Simulation summary

| Crystal | Space group | System | Method | Remark | Result | lab value |
|---|---|---|---|---|---|---|
| Nb2Mo3 | R-3m, no. 166 | at p = 6 GPa | HSE | - | lowest optical phonon frequency at Γ (imaginary shown as negative) 213.8 cm^-1 | - |
| ordered InSe2.5S0.5 | P1, no. 1 | uniaxial strain ε = -1% along [001] | HSE06+D3(BJ) | - | lowest optical phonon frequency at Γ (imaginary shown as negative) 38.89 cm^-1 | - |
| BaTiNiAs2 | I-4m2, no. 119 | - | GGA-PBEsol | - | lowest optical phonon frequency at Γ (imaginary shown as negative) 82.69 cm^-1 | - |
| CdMg2S2Se | R3m, no. 160 | at p = 2 GPa | GGA-PBEsol | - | lowest optical phonon frequency at Γ (imaginary shown as negative) 38.99 cm^-1 | - |
| SiC2N4 | Pn-3m | - | GGA-PBEsol | - | lowest optical phonon frequency at Γ (imaginary shown as negative) -31.76 cm^-1 | - |
| ZnSiAs2 | R3m, no. 160 | (11-20) biaxial strain, ε = -2% | r²SCAN | - | lowest optical phonon frequency at Γ (imaginary shown as negative) 62.99 cm^-1 | - |
| CdAl2GeN4 | I-42m, no. 121 | - | GGA-PBEsol | - | lowest optical phonon frequency at Γ (imaginary shown as negative) 154.1 cm^-1; average lattice thermal conductivity at room temperature 52.97 W/mK; phonon thermal conductivity perpendicular to the c-axis at room temperature 56.23 W/mK; isotopically pure lattice thermal conductivity κ_pure at room temperature, averaged over x, y and z 57.47 W/mK | - |
| ordered LiNbSe1.5S0.5 | P3m1, no. 156 | uniaxial strain ε = -3% along [11-20] | PET-OMAD-S+D3(BJ) (machine-learned potential) | - | lowest optical phonon frequency at Γ (imaginary shown as negative) 55.24 cm^-1 | - |
| MgZrGa6 | P4/mmm, no. 123 | - | MACE-MPA-0 (machine-learned potential) | - | lowest optical phonon frequency at Γ (imaginary shown as negative) 63.40 cm^-1 | - |
| ordered AlP0.75Sb0.25 | Amm2, no. 38 | - | r²SCAN | - | lowest optical phonon frequency at Γ (imaginary shown as negative) 69.01 cm^-1; average lattice thermal conductivity at room temperature 37.90 W/mK; isotopically pure lattice thermal conductivity κ_pure at room temperature, averaged over x, y and z 38.52 W/mK | - |
| PtTa2S3Se3 | P3m1, no. 156 | - | r2SCAN+rVV10 | - | lowest optical phonon frequency at Γ (imaginary shown as negative) 18.99 cm^-1 | - |
| Ti2MoSi | P42/mmc | - | GGA-PBEsol | - | lowest optical phonon frequency at Γ (imaginary shown as negative) 133.8 cm^-1 | - |
| K2AlTlTe4 | I-42m, no. 121 | - | DFT-LDA | - | lowest optical phonon frequency at Γ (imaginary shown as negative) 40.19 cm^-1 | - |
| Mg4RhAg | P4/mmm, no. 123 | - | AM05 | - | lowest optical phonon frequency at Γ (imaginary shown as negative) 69.40 cm^-1 | - |
| Tl3AsO4 | P6_3, no. 173 | - | r²SCAN | - | lowest optical phonon frequency at Γ (imaginary shown as negative) 31.31 cm^-1; average ε∞ 4.250; directionally averaged long-wavelength refractive index 2.062; refractive index difference ne − no 0.047 | - |
| MoSiGe | P3_212, no. 153 | at p = 9 GPa | r²SCAN | - | lowest optical phonon frequency at Γ (imaginary shown as negative) 159.5 cm^-1 | - |
| P2Te5 | C2/m, no. 12 | - | r2SCAN+D3(BJ) | - | lowest optical phonon frequency at Γ (imaginary shown as negative) 46.80 cm^-1 | - |
| ordered BeZn0.5Cd0.5Se2 | I-4, no. 82 | - | HSE | - | lowest optical phonon frequency at Γ (imaginary shown as negative) 74.01 cm^-1 | - |
| Pb3SnS4 | C2/m, no. 12 | (001) biaxial strain, ε = +1.5% | optPBE-vdW | - | lowest optical phonon frequency at Γ (imaginary shown as negative) -55.27 cm^-1 | - |
| ordered Ba0.5Ca0.5LiZn | P-3m1, no. 164 | - | r²SCAN | - | lowest optical phonon frequency at Γ (imaginary shown as negative) 50.15 cm^-1 | - |
| ZnHg2S3 | Cc, no. 9 | - | r²SCAN | - | lowest optical phonon frequency at Γ (imaginary shown as negative) 23.88 cm^-1 | - |
| ordered Mg0.5Zn0.5S0.75Te0.25 | Cmmm, no. 65 | - | r²SCAN | - | lowest optical phonon frequency at Γ (imaginary shown as negative) -119.9 cm^-1 | - |
| Ag2WS4 | I-42m, no. 121 | in the Ag2WSe4 lattice | BEEF-vdW | doubtful: it relaxed to a cell whose proportions differ from the given one's by over 8% | lowest optical phonon frequency at Γ (imaginary shown as negative) 36.16 cm^-1 | - |
| LaIrH6 | R-3m, no. 166 | - | vdW-DF-cx | - | lowest optical phonon frequency at Γ (imaginary shown as negative) 85.86 cm^-1 | - |
| RbTaF6 | Fm-3m | +2% uniaxial strain along [001], other dimensions held | GGA-PBEsol | - | lowest optical phonon frequency at Γ (imaginary shown as negative) 20.96 cm^-1; average ε∞ 1.694; directionally averaged long-wavelength refractive index 1.301; refractive index difference ne − no -0.003 | - |
| InSbS4 | P2/m, no. 10 | uniaxial strain ε = -1.5% along [010] | MACE-MPA-0+D3(BJ) (machine-learned potential) | doubtful: it relaxed to a cell whose proportions differ from the given one's by over 8% | lowest optical phonon frequency at Γ (imaginary shown as negative) 74.69 cm^-1 | - |
| CrSi2 | Fddd | +2% biaxial strain in the (001) plane | r²SCAN | - | lowest optical phonon frequency at Γ (imaginary shown as negative) 181.4 cm^-1 | - |
| pyrochlore Sc2Si2O7 | Fd-3m, no. 227 | (111) biaxial strain, ε = -2% | r²SCAN | - | lowest optical phonon frequency at Γ (imaginary shown as negative) -40.94 cm^-1; average ε∞ 4.091; directionally averaged long-wavelength refractive index 2.023; refractive index difference ne − no 0.003 | unstrained Sc2Si2O7 (thortveitite, C2/m): refractive index 1.756 (single crystal, at 589 nm, least principal value) |
| Y2BiO2 | I4/mmm, no. 139 | uniaxial strain ε = +1.5% along [100] | GGA-PBEsol | - | lowest optical phonon frequency at Γ (imaginary shown as negative) 60.63 cm^-1 | - |
| Cu3InC | Pm-3m, no. 221 | in the Ni3InC lattice | HSE | - | lowest optical phonon frequency at Γ (imaginary shown as negative) 104.5 cm^-1 | - |
| ordered Cs0.5Na0.5ZnP | P-3m1, no. 164 | - | GGA-PBEsol | - | lowest optical phonon frequency at Γ (imaginary shown as negative) 53.56 cm^-1 | - |
| paramontroseite VO2 | Pnma | +1% biaxial strain in the (001) plane | r²SCAN | - | lowest optical phonon frequency at Γ (imaginary shown as negative) -68.51 cm^-1 | - |